Calculated properties

crystal; space group; case; functional; remark; result
tetragonal Ba-Pt-Sn compound BaPtSn₃; I4mm, #107; point defect Sb_Sn (8-fold site), substituted fraction x = 1/15; HSE; -; substitutional energy 0.0 eV
tetragonal zirconium nickel silicide (ZrNi₂Si₂); I4/mmm, #139; point defect Ag_Zr, substituted fraction x = 1/5; r²SCAN; -; density of electronic states g(E) within roughly 0.4 eV on either side of the Fermi level 0.538 states/eV per atom
monoclinic MoVTi₆C₆N₂; Pm, #6; -; HSE; -; density of electronic states g(E) within roughly 0.4 eV on either side of the Fermi level 0.271 states/eV per atom
L12 Pd₃V; -; point defect Mo_V, substituted fraction x = 1/8; LDA; -; "density of electronic states g(E) within roughly 0.4 eV on either side of the Fermi level 1.021 states/eV per atom; spin polarization near the Fermi level 69.67 %; total magnetic moment per cell 10.34 μB; maximum atom-resolved spin moment 1.332 μB"
monoclinic La-Pd-Al compound LaPdAl₁₁; C2/m, #12; point defect Cu_Pd, substituted fraction x = 1/4; HSE; doubtful: it includes the strain energy of another functional's geometry; substitutional energy 1.9 eV
monoclinic calcium platinum gold oxide (CaPt₂AuO₆); C2/m, #12; -; r²SCAN; -; "a 7.216 Å; lattice parameter b 10.25 Å; lattice parameter c 3.330 Å"
tetragonal lanthanum ruthenium palladium silicide (LaRuPdSi₂); I-4m2, #119; (100) slab, 8.2 Å thick film; HSE; doubtful; density of electronic states g(E) within roughly 0.2 eV on either side of the Fermi level 0.344 states/eV per atom
tetragonal Y-Pt-Au compound YPtAu₂; I-4m2, #119; point defect Ptᵢ⁰, 36-atom supercell, referenced to the pure elements; r²SCAN; -; defect formation enthalpy ΔHf 1.9 eV
orthorhombic Ta-Pt compound TaPt₂; Cmcm, #63; (001) slab, 7.1 Å thick film; PET-MAD-S 1.6 (machine-learned potential); -; surface energy per unit area 1.9 J/m2
hexagonal W-Al compound WAl₅; P6₃22, #182; point defect As_Al (site 3 of 3), 10% As-doped; r2SCAN+rVV10; -; density of electronic states g(E) within roughly 0.4 eV on either side of the Fermi level 0.284 states/eV per atom
Hf2Ni4ZnIn; P-3m1; -; MACE-MPA-0 (machine-learned potential); -; bulk modulus K 146 GPa
tetragonal Ag-Al compound AgAl₇; P4/mmm, #123; point defect Ag_Al⁰ (site 3 of 4), supercell of 32 atoms; r2SCAN+SOC; -; density of electronic states g(E) within roughly 0.4 eV on either side of the Fermi level 0.350 states/eV per atom
tetragonal Mg-La-Ir compound Mg₄LaIr₂; P4₂/mnm, #136; -; GGA-PBEsol; -; softest optical mode frequency at q = 0 (negative if unstable) 64.72 cm-1
tetragonal Cs₂GeCl₄Br₂; I4/mmm, #139; -; PET-OMAD-S (machine-learned potential); without LO-TO splitting; highest-frequency Γ mode without LO–TO splitting 289 cm-1
monoclinic ZnGe₂O₅; C2/c, #15; -; MACE-MPA-0 (machine-learned potential); -; volume per atom 12 A^3/atom
orthorhombic MgTeMoO₆; P2₁2₁2, #18; 2D slab, 1L; HSE; -; me* 1.00 mₑ
orthorhombic MgSbAs; Cmc2₁, #36; -; r²SCAN; -; "density of electronic states g(E) within roughly 0.4 eV on either side of the Fermi level 0.134 states/eV per atom; alloy formation enthalpy from the Cmce parent compounds MgSb₂ and MgAs₂ 15.95 meV/atom"
tetragonal ordered AgCl₀.₇₅Br₀.₂₅; I-42m, #121; point defect S_Cl (site 2 of 2), substituted fraction x = 1/12; r2SCAN+D3(BJ)-ATM; doubtful: it includes the strain energy of another functional's geometry; substitutional energy 1.5 eV
rhombohedral tantalum(IV) sulfide (TaS₂); R-3m, #166; vanadium on the Ta site, substituted fraction x = 1/8; HSE06+D3(BJ); doubtful; total magnetic moment per cell 4 μB
tetragonal Sc₅SiS₄; I4/m, #87; point defect Ga_Si, substituted fraction x = 1/4; GGA-PBEsol; -; substitutional energy 0.5 eV
Y6RuGa2; P-62m; (10-10) surface, 13.4 Å film; HSE; -; density of electronic states g(E) within roughly 0.2 eV on either side of the Fermi level 0.704 states/eV per atom
zincblende aluminum arsenide; -; point defect Li_Al, substituted fraction x = 1/16; LDA; doubtful: it includes the strain energy of another functional's geometry; substitutional energy 2.0 eV
monoclinic In₃Se₂S₂; C2/m, #12; (110) slab, 3.7 Å thick film; PBEsol+D3(BJ); -; density of electronic states g(E) within roughly 0.2 eV on either side of the Fermi level 0.674 states/eV per atom
wurtzite-stannite HgCu₂GeS₄; -; point defect In_Hg, substituted fraction x = 1/4; GGA-PBEsol; -; calculated occupied-unoccupied gap 0.000 eV